First-principles data

Ge3SSe5 [P31m] was studied in r2SCAN+D3(BJ), where its elastic constant C33 equals 31.75 GPa, its elastic constant C44 equals 9.26 GPa and its ν (Hill average) equals 0.249. Sr4ZnCdSn4O2S12 [P-4] (on the lattice of Sr4ZnCdGe4O2S12) was studied in r2SCAN, where its elastic constant C33 equals 105.4 GPa, its elastic constant C44 equals 15.75 GPa, its ν (Hill average) equals 0.350, its isotropic aggregate VP equals 4.622 km s⁻¹, its isotropic aggregate VS equals 2.219 km s⁻¹ and its Debye temperature from elastic constants equals 258.7 K. In6C3N2 [R-3m, #166] was studied in r2SCAN, where its elastic constant C33 equals 185.3 GPa, its elastic constant C44 equals 49.78 GPa, its ν (Hill average) equals 0.299, its isotropic aggregate VP equals 5.182 km s⁻¹, its isotropic aggregate VS equals 2.773 km s⁻¹ and its Debye temperature from elastic constants equals 361.4 K. RhGa2Al6 [P-62m, #189] was studied in PBEsol, where its elastic constant C33 equals 98.79 GPa, its elastic constant C44 equals 39.73 GPa, its ν (Hill average) equals 0.296, its isotropic aggregate VP equals 5.681 km s⁻¹, its isotropic aggregate VS equals 3.059 km s⁻¹ and its Debye temperature from elastic constants equals 401.9 K. Sr4CaHg [P4/mmm, #123] was studied in r2SCAN, where its elastic constant C33 equals 22.89 GPa, its elastic constant C44 equals 10.17 GPa, its ν (Hill average) equals 0.288, its isotropic aggregate VP equals 2.764 km s⁻¹, its isotropic aggregate VS equals 1.508 km s⁻¹ and its Debye temperature from elastic constants equals 140.3 K. Sr2NiAg [P6_3/mmc, #194] was studied in r2SCAN, where its elastic constant C33 equals 29.92 GPa, its elastic constant C44 equals 5.44 GPa, its ν (Hill average) equals 0.330, its isotropic aggregate VP equals 2.935 km s⁻¹, its isotropic aggregate VS equals 1.480 km s⁻¹ and its Debye temperature from elastic constants equals 154.1 K. Zr2NiSi3 [P6_3/mmc, #194] was studied in HSE06, where its elastic constant C33 equals 374.4 GPa, its elastic constant C44 equals 94.14 GPa, its ν (Hill average) equals 0.240, its isotropic aggregate VP equals 7.118 km s⁻¹, its isotropic aggregate VS equals 4.161 km s⁻¹ and its Debye temperature from elastic constants equals 562.6 K. La2CdZnSb2O2 [P-4m2] was studied in BEEF-vdW, where its elastic constant C33 equals 66.37 GPa, its elastic constant C44 equals 12.56 GPa, its ν (Hill average) equals 0.314, its isotropic aggregate VP equals 3.574 km s⁻¹, its isotropic aggregate VS equals 1.861 km s⁻¹ and its Debye temperature from elastic constants equals 217.9 K. Within r2SCAN, ordered Si0.5Ge0.5 [P3m1, #156] is found to have an elastic constant C33 of 194.7 GPa, an elastic constant C44 of 53.56 GPa, a ν (Hill average) of 0.200, a Vickers hardness (empirical model) of 9.567 GPa, an isotropic aggregate VP of 6.560 km s⁻¹ and an isotropic aggregate VS of 4.017 km s⁻¹. Within PBEsol, CdGeTeO6 [P312, #149] is found to have an elastic constant C33 of 146.0 GPa, an elastic constant C44 of 39.04 GPa, a ν (Hill average) of 0.313, an isotropic aggregate VP of 5.735 km s⁻¹, an isotropic aggregate VS of 2.991 km s⁻¹ and a Debye temperature from elastic constants of 434.7 K. CuInBr4 [I-4, #82] was studied in AM05, where its elastic constant C33 equals 14.32 GPa, its elastic constant C44 equals 6.79 GPa, its ν (Hill average) equals 0.191, its isotropic aggregate VP equals 1.635 km s⁻¹, its isotropic aggregate VS equals 1.010 km s⁻¹ and its Debye temperature from elastic constants equals 103.0 K. carbon diselenide [P4_2/mnm, #136] was studied in optPBE-vdW, where its elastic constant C33 equals 6.65 GPa, its elastic constant C44 equals 2.43 GPa and its ν (Hill average) equals 0.360. Within PBEsol, TiZnPb2 [P4/mmm] is found to have an elastic constant C33 of 120.1 GPa, an elastic constant C44 of 20.25 GPa, a ν (Hill average) of 0.374, an isotropic aggregate VP of 3.114 km s⁻¹, an isotropic aggregate VS of 1.395 km s⁻¹ and a Debye temperature from elastic constants of 168.9 K. W5AlN6 [P3m1] was studied in PBEsol, where its elastic constant C33 equals 649.7 GPa, its elastic constant C44 equals 60.67 GPa, its ν (Hill average) equals 0.376, its isotropic aggregate VP equals 5.673 km s⁻¹, its isotropic aggregate VS equals 2.533 km s⁻¹ and its Debye temperature from elastic constants equals 378.3 K. Within GAM, Cs2CuBiCl6 [I4/mmm, #139] (on the lattice of Cs2CuAuCl6) is found to have an elastic constant C33 of 24.26 GPa, an elastic constant C44 of 9.42 GPa, a ν (Hill average) of 0.414, an isotropic aggregate VP of 2.783 km s⁻¹, an isotropic aggregate VS of 1.067 km s⁻¹ and a Debye temperature from elastic constants of 114.8 K. Within r2SCAN, PbSrPBr [R3m] is found to have an elastic constant C33 of 25.96 GPa, an elastic constant C44 of 10.88 GPa, a ν (Hill average) of 0.257, an isotropic aggregate VP of 2.839 km s⁻¹, an isotropic aggregate VS of 1.625 km s⁻¹ and a Debye temperature from elastic constants of 169.7 K. Within PBEsol, Sn4C2TeSe [P-6m2] is found to have an elastic constant C33 of 120.9 GPa, an elastic constant C44 of 43.90 GPa, a ν (Hill average) of 0.333, an isotropic aggregate VP of 4.104 km s⁻¹, an isotropic aggregate VS of 2.054 km s⁻¹ and a Debye temperature from elastic constants of 253.5 K. Within HSE06, Ce2ZnNiN [P4/mmm, #123] is found to have an elastic constant C33 of 160.7 GPa, an elastic constant C44 of 44.07 GPa, a ν (Hill average) of 0.308, an isotropic aggregate VP of 4.726 km s⁻¹, an isotropic aggregate VS of 2.489 km s⁻¹ and a Debye temperature from elastic constants of 316.8 K. Zr2TaCu3 [P4/mmm, #123] was studied in PBEsol, where its elastic constant C33 equals 177.4 GPa, its elastic constant C44 equals 45.93 GPa and its ν (Hill average) equals 0.401. PdB [I41/amd] (on the lattice of CoB) was studied in r2SCAN, where its elastic constant C33 equals 1212 GPa, its elastic constant C44 equals 208.3 GPa, its ν (Hill average) equals 0.393, its isotropic aggregate VP equals 9.176 km s⁻¹, its isotropic aggregate VS equals 3.853 km s⁻¹ and its Debye temperature from elastic constants equals 658.7 K. Ag2CdSiSe4 [I-42m, #121] was studied in PBEsol, where its elastic constant C33 equals 72.62 GPa, its elastic constant C44 equals 20.44 GPa, its ν (Hill average) equals 0.378, its isotropic aggregate VP equals 3.769 km s⁻¹, its isotropic aggregate VS equals 1.669 km s⁻¹ and its Debye temperature from elastic constants equals 191.8 K. Within PBEsol, KYO2 [P6_3/mmc, #194] (at 10 GPa) is found to have an elastic constant C33 of 201.2 GPa, an elastic constant C44 of 52.34 GPa, a ν (Hill average) of 0.285, an isotropic aggregate VP of 6.877 km s⁻¹, an isotropic aggregate VS of 3.772 km s⁻¹ and a Debye temperature from elastic constants of 515.5 K. Within r2SCAN, ordered ScSe0.2S0.8 [R-3m, #166] is found to have an elastic constant C33 of 152.7 GPa, an elastic constant C44 of 81.17 GPa, a ν (Hill average) of 0.263, an isotropic aggregate VP of 6.731 km s⁻¹, an isotropic aggregate VS of 3.818 km s⁻¹ and a Debye temperature from elastic constants of 480.5 K. In3Au2Co2Sb3 [P3m1, #156] was studied in HSE06, where its elastic constant C33 equals 107.3 GPa, its elastic constant C44 equals 28.09 GPa, its ν (Hill average) equals 0.374, its isotropic aggregate VP equals 3.529 km s⁻¹, its isotropic aggregate VS equals 1.584 km s⁻¹ and its Debye temperature from elastic constants equals 193.4 K.